Simulation summary

When Ga_Al-Mg_Al in theta-Al2O3 (#12) (charge +1, spin 1, on the Al site with 4 O at a mean 1.77 Å and the Al site with 6 O at a mean 1.93 Å, about C1 symmetry, nucleus: Al with 4 O at 1.73 to 1.83 Å, 3.56 Å from the atom with the most spin) is calculated with DD-PBE0 on HSE06 geometries (remark: the isotropic part lacks core polarization), the ²⁷Al Fermi contact coupling A_iso is -11.7 MHz and the ²⁷Al anisotropic hyperfine constant b (A∥ = a + 2b) is 0.68 MHz.

We ran HSE06 on a Ni_Al center in wurtzite AlN (#186) (charge -1, spin 1, about Cs symmetry, nucleus: Al with 4 N at 1.86 to 1.90 Å, 3.04 Å from the atom with the most spin) (remark: the isotropic part lacks core polarization) and found that its ²⁷Al Fermi contact coupling A_iso is 3.00 MHz and its ²⁷Al anisotropic hyperfine constant b (A∥ = a + 2b) is 0.69 MHz.